Compound, Symmetry, Case, Theory, Remark, Result
elementary step SiH3CH3* → CH3* + SiH3* on the Si-terminated C54-TiSi2(111) slab bearing 3.7 N(CH3)2 species per nm², -, slab cell with a surface area of 1.36 nm², optB88-vdW//rev-vdW-DF2, not checked against measurements, ΔE_r (each adsorbed species calculated separately) 0.48 eV
polar Pca2₁ Hf0.5Zr0.5O2 containing Mg on 6.25% of cation sites together with compensating O-site vacancies on 3.12% of O sites, -, "coherent with the (001) plane of the polar phase at +2% biaxial strain, in its own most stable orientation, one SQS supercell (Hf15Zr15Mg2O62)", DFT-PBEsol, not checked against measurements, total energy relative to the ferroelectric orthorhombic (Pca2_1) film -13.6 meV per formula unit
"interfacial Mo in the Ir(111)/Al2O3(0001) coincidence interface (alpha polymorph of Al2O3, Al-terminated)", -, "areal solute density 1/0.77 nm⁻², commensurate 3:1 surface cells, θ = 30°, ε(Al2O3) = -1.1%, -1.1%", DFT-PBEsol, "the same calculation in r2SCAN missed its lab check; an idealized interface, with no sites tried inside the Al2O3; the cell's two interfaces act on each other across the thin layer", "Rice-Wang change in cleavage work per impurity atom (negative when embrittling), impurity left on the Ir side of the cleaved interface 0.06 eV"
atomic C on CO-precovered (8.6 nm⁻²) Ni/Si-terminated NiSi(111), -, slab cell with a surface area of 1.16 nm², rev-vdW-DF2, this method missed its lab check on clean surfaces; the surface itself rearranges, energy of formation from CH4(g) and H2(g) 2.07 eV; change in adsorption energy relative to the clean surface (positive = weaker binding) 0.11 eV
4H-SiC(0001) with one OH on every top-layer Si atom, -, "ordered monolayer of the aminosilane C10H16F9NSi (O-H* + R-SiMe2(NMe2) → O-SiMe2R* + HNMe2, R = 1H,1H,2H,2H-perfluorohexyl), Γ = 3.05 molecules nm⁻², 1/cell", BEEF-vdW on rev-vdW-DF2 geometries, not checked against measurements; on the hexagonally stacked one of this polytype's two terraces, reaction energy per molecule relative to the uncoated surface and gas-phase molecules (negative = favorable) -0.32 eV
reaction N2H4* → 2 NH2* on Rh(111) precovered with 1.9 (EtCp) per nm², -, slab cell with a surface area of 1.57 nm², RPBE//rev-vdW-DF2, any barrier to entering the layer is left out, transition-state energy referenced to the vapor-phase reactant 0.28 eV
ZnInGaO4, R3m, "Co on In's site, ordered model, charge +1, 1 unpaired electron, no free-carrier scattering, 1e20 defects/cm³, averaged over directions", HSE06 (partly with r2SCAN force constants) + T-matrix and Boltzmann transport, "the same calculation in r2SCAN missed its lab check on dopants that give free carriers; the defect's scattering is probably a little low; leaves out scattering by the defect's spin or reorientation; the change in the bonds probably reaches beyond the atoms calculated; the real, disordered material conducts heat much less well; probably a little high, from the phonon mesh", κ_L reduction at 300 K 11 %; additional thermal resistivity at 300 K 5.2 m K/kW
a C vacancy near the interface of nitrided SiO2 on the polar faces of 4H-SiC, -, "1.3 Å into the 4H-SiC from interface 1, the Si face, (0001), of 4H-SiC against nitrided SiO2, at a site bonded to 4 Si", DFT-HSE06, one site in one model; this method missed its lab check, "Fermi contact coupling of 29Si at the atom carrying the most spin, charge state -1 -393.0 MHz"
Ga2O3 in the amorphous state, -, "Ga atom (bonded to 4 O at 1.83 to 1.91 Å) (the higher in coupling of 2 such), quenched structure 6, no defects", HSE06 on r2SCAN geometries, such values missed their lab check; a learned potential made the glass, ⁷¹Ga quadrupole coupling C_Q (eQV_zz/h) 28.4 MHz
wurtzite AlN, P63mc, "Be on Al's site next to Y on Al's site, charge 0, spin 1/2, about C1 symmetry, nucleus: Be with 4 N at 1.79 to 1.83 Å, part of the defect, 1.83 Å from the atom with the most spin", DFT-HSE06, -, smallest-magnitude principal ⁹Be hyperfine value 3.09 MHz; ⁹Be hyperfine eigenvalue with the intermediate magnitude 4.92 MHz; ⁹Be hyperfine tensor principal value of greatest absolute size 6.24 MHz
ditantalum silicide, I4/mcm, "free-standing (110) slab, 0.73 nm thick,, slab of 7 atomic layers cleaved to leave Ta 0.75 Å above the underlying Si plane on each face", DFT-r2SCAN, -, density of states at the Fermi level 0.530 states/(eV atom)
titanium nitride, Fm-3m, "cleavage along a (100) plane doped with Mo at Ti sites, areal density of Mo 2.79 per nm² (1 every 4 planar primitive cells), neutral cell, cleaved between layers 2.12 Å apart with Ti and N outermost on each face, Mo on the surface after separation and relaxation", DFT-r2SCAN, -, q_Bader(Mo) 1.44 e; minimum Mo-N distance 2.016 Å; height of molybdenum relative to the outermost substrate atom -0.27 Å
the reaction SiHCl3* → SiHCl2* + Cl* on Ru/Si-terminated CsCl-type RuSi(110) precovered with 2.1 tmm per nm², -, "0.97 nm² cell, tmm: trimethylenemethane", optB88-vdW//rev-vdW-DF2, the same calculation in rev-vdW-DF2 missed its lab check on clean surfaces' barriers, reverse barrier referenced to the products adsorbed separately 1.86 eV; transition-state energy referenced to the vapor-phase reactant 0.09 eV
amorphous Hf2Si2O5N2, -, "reaction Si-N + H2 → Si-H + H-N of one molecule with one Si-N bond, at one 1.71 Å bond picked for a low transition state, with the attacked Si bonded to 2 O and 2 N, and the leaving N to 1 Si and 3 Hf at angles of 84°, 123° and 134° to the bond", PBE0-D3(BJ) on r2SCAN+rVV10 geometries, a learned potential made the glass, computed electronic gap of the cell at k = 0 before the gas molecule enters 4.85 eV; computed Γ-point band gap of the supercell in the pre-reaction complex 4.87 eV
alpha-alumina, R-3c, "hafnium–silicon complex (Hf_{Al}–Si_{Al}), charge +1, spin 1/2, about C3 symmetry, nucleus: Al with 6 O at 1.83 to 2.05 Å, 3.37 Å from the atom with the most spin, mean of 3 alike", DD-PBE0 on HSE06 geometries, this charge is never the stable one, e²qQ/h of ²⁷Al 3.92 MHz; site spin magnetisation (Voronoi-cell integration) 0.002 electrons
zinc-blende gallium phosphide, -, "antimony on the gallium site, overall spin moment 1 μB when the defect charge is +1, 0 μB when it is 0", DFT-HSE06, "other motions may carry the capture; such barriers missed their lab check, and real ones can be far lower", "E_b (Marcus), electron capture, q = +1 0.30 eV"
"H-containing amorphous SiOCN (11 at.% H, simulated as Si40O40N18C10H14)", -, "reaction Si-O + HCl → Si-Cl + H-O of one molecule with one Si-O bond, at one typical 1.6 Å bond of the attacked SiO4 unit, leaving O shared by 2 Si with a bond angle of 142°, product-state values", r2SCAN+rVV10, the glass is a bond-switching model; the attacked bond doesn't fully break, net charge on the attacked Si by Bader partitioning 3.20 e; Bader effective charge of the departing O atom -1.56 e; Bader charge of the chlorine from the molecule -0.75 e; atoms-in-molecules (AIM) net charge of the transferred hydrogen 0.68 e
"(2×1)-reconstructed Si0.5Ge0.5(100) surface with every dimer atom capped by a single H, after adsorbing 6.5 × 10¹⁴ O atoms/cm²", -, 1.23 nm² slab cell, r2SCAN+rVV10, "a rebuilt layer, which a real surface needn't reach; from a provisional projection; one random arrangement of the alloy", "average ICOHP between added O and its bonded Si neighbors (2 in all, at least one more than 0.6 Å above it) -8.49 eV; average ICOBI-derived bond order between added O and its bonded Si neighbors (2 in all, at least one more than 0.6 Å above it) 0.76"
Ti-decorated Σ13 [001](510) symmetrical tilt boundary in fcc aluminum, -, "on Al sites, solute coverage 2.46 atoms/nm²", DFT-r2SCAN, -, shortest Ti–Al interatomic distance 2.74 Å; expansion normal to the boundary relative to the clean boundary -0.11 Å
3R-molybdenum disulfide, R3m, "carbon in an interstitial position, atoms exchanged with reservoirs of the pure elements", DFT-HSE06, a lower state may be missing; not checked against measurements, equilibrium charge state for a mid-gap Fermi level -1 e; formation energy at the VBM for charge state -1 4.66 eV; formation energy at the VBM for charge state -2 5.68 eV
monoclinic hafnium oxide, -, "lanthanum–zirconium complex (La_{Hf}–Zr_{Hf}), overall spin moment 3 μB when the defect charge is +2, 2 μB when it is +1", DD-r2SCAN, -, generalised configuration coordinate offset ΔQ between the +2 and +1 charge states 3.51 amu^½ Å; peak atomic displacement for the +2/+1 charge-state pair 0.15 Å
a shorted capacitor of polar (Pca21) HfO2 (001) between Si-ended NiSi2(001) electrodes, -, "8 cation planes thick, fluorite-type NiSi2 strained to fit the film, abrupt single-domain model, polarization counted from cubic fluorite", PBEsol on r2SCAN+rVV10 geometries, the same calculation in r2SCAN+rVV10 missed its lab check; the electrode is strained by up to 6.7%; an electrode reconstructed; includes any change in the interface's bonding, Φ_n(P away from electrode) − Φ_n(P toward electrode) 0.09 eV
α-cristobalite SiO2(101) with 4.9 single silanols per nm², -, "band of the C-C stretch of CH bonded to two C and Hf (mixed with the bend of CH bonded to two C and Hf; C-C stretch of CH3 bonded to C; the highest in wavenumber of 3 such; 2 modes per cell) at the reacting site after the step O-H* + Hf(MeCp)2Me(OMe) → O-Hf(MeCp)2Me* + MeOH, 1.6 nm² cell", DFT-PBEsol, such values missed their lab check in r2SCAN+rVV10; the product may have lower forms, intensity-weighted band centre (harmonic) 1493 cm⁻¹
an Al vacancy near the interface of SiO2 on the polar faces of Al0.25Ga0.75N, -, "5.8 Å into the Al0.25Ga0.75N from interface 1, the metal face, (0001), of Al0.25Ga0.75N against SiO2, at a site bonded to 4 N, Fermi level at the VBM of Al0.25Ga0.75N, against fcc Al", DFT-HSE06, one site in one model; not converged with the cell's size; an unsure charge correction; a hybrid's energy for a metal is a doubtful reference; not checked against measurements, formation energy of the -3 charge state 15.39 eV